DFT results

When O in an interstitial position (O$_\text{i}$) in TiNiGe (#62) is calculated with BEEF-vdW, the binding energy (BE) of one additional O atom is 1.47 eV, the V(host + one O atom) − V(host) is 9.6 Å^3 and the net spin moment change of the simulation cell after inserting one oxygen atom is 0.00 μB.